Formula & Symmetry & System & measured & Theory & Remark & Result \\
\hline
CdSc2O4 & Fd-3m & start: r²SCAN & - & GW (G₀W₀@r2SCAN) & - & calculated band gap 4.94 eV \\
OSi3Y & P-3m1 & - & - & DFT (r2SCAN) & - & volume per atom 18.4 A^3/atom \\
La5Zn2O2 & Ima2 & (510) surface & - & r2SCAN+rVV10 & - & E_surf 0.95 J m⁻² \\
Ni7O8 & Fm-3m & gap: G0W0, wavelength: 589, thickness: 500 & - & r2SCAN with independent particles and G0W0's gap & - & α(589 nm) 1.67 per μm; maximum theoretical power conversion efficiency (PCE) of a solar absorber layer 500 nm thick 20.7 %; high-frequency dielectric constant ε∞ in the independent-particle approximation 6.83 \\
HfPtSb & F-43m & - & - & r2SCAN+rVV10 & - & mass per unit volume 12.69 g/cc; energy relative to the most stable decomposition products 211 meV atom⁻¹; atomization energy per atom 5.92 eV per atom; DOS(EF) 0.86 per eV per atom \\
Al3H2NaO6 & R-3m & - & - & DFT (r2SCAN) & - & optical dielectric constant 2.84; lowest optical phonon frequency ω_opt(Γ) 61 cm-1; highest optical phonon frequency for q → 0 including the nonanalytic term 1967 cm-1; mean wavenumber of the polar vibrational modes 283 cm-1 \\
AuInSiTe4 & I-4 & temperature: 900, bands: hse06, carriers: electrons, doping: 19 & - & phonons at Γ and the response to a field (r2SCAN) & - & static relative permittivity supplied to AMSET 13.9; effective polar-optical-phonon (POP) energy 17 meV \\
GaPt4Zn3(100) surface & Pmmm & - & - & r2SCAN+rVV10 & - & E_surf 1.72 J m⁻² \\
O11Ru2Ti3 & C2/c & - & - & DFT (r2SCAN) & - & bulk modulus 193 GPa \\
BaHfSe3 & Pbca & - & - & r2SCAN+rVV10 & - & magnetization M 0.00 μB/atom \\
Ta2Nb2V7Ge & P-3m1 & - & - & DFT (r2SCAN) & - & magnetization M 0.00 μB/atom \\
AsCsK2 & Fm-3m & - & - & r2SCAN+rVV10 & - & shear modulus 11 GPa; tensile modulus 27 GPa \\
boron nitride & P63mc & - & - & G₀W₀@r2SCAN & - & calculated Eg^dir (G0W0+SOC) 4.76 eV; calculated G0W0+SOC direct–fundamental gap difference 0.00 eV \\
Nb7Zr & P4/mmm & - & - & DFT (r2SCAN) & - & calculated band gap 0.00 eV \\
N4ScW2 & P-3m1 & without spin polarization & - & DFT (r2SCAN) & - & enthalpy of formation -0.75 eV per atom \\
H2N6TiZr6 & R-3m & - & - & DFT (r2SCAN) & - & logarithmic moment ω_log of the Eliashberg spectral function at the r2SCAN level 29.1 meV; London penetration depth λL in the clean limit 49 nm; clean-limit coherence length (r2SCAN) 48 nm; relative spread of the superconducting gap Δk across the Fermi surface in r2SCAN 43 %; λ⟨ω²⟩ (r2SCAN) 1286 meV² \\
Ga2Se5(20-1) surface & C2 & - & - & DFT (r2SCAN) & - & E_surf 0.04 J m⁻² \\
Ca6AgIn2 & P42/mnm & (100) surface & - & DFT (r2SCAN) & - & E_surf 0.63 J m⁻² \\
Be4Si3S10 & C222 & - & - & hybrid DFT (HSE06) & - & calculated band gap 3.70 eV \\
GePbSeTe & Pmn21 & - & - & r2SCAN+rVV10 & - & calculated band gap 0.68 eV \\
silica(100) surface & C2/m & - & SiO2 (amorphous): mean surface energy 0.259 J/m² (296 K, heat of solution) & DFT (r2SCAN) & - & E_surf 0.10 J m⁻² \\
AlCdSbTe & Pmn21 & - & - & r2SCAN+rVV10 & - & magnetization M 0.00 μB/atom \\
NO3WY(112) surface & P41 & - & - & DFT (r2SCAN) & - & E_surf 1.12 J m⁻² \\
GeO6Pb2 & P42/mnm & temperature: 300, grain: 50 & - & Boltzmann equation in r2SCAN & without scattering by electrons & κl,avg (300 K, phonon BTE, r2SCAN) 9.07 W m⁻¹ K⁻¹; r2SCAN BTE phonon thermal conductivity κph in the direction of poorest heat conduction at room temperature 7.30 W m⁻¹ K⁻¹; anisotropy factor κ_lat(max)/κ_lat(min) at room temperature from the BTE with the r2SCAN meta-GGA 1.36; direction-averaged κL (r2SCAN, 300 K, 50 nm grains) 5.5 W m⁻¹ K⁻¹ \\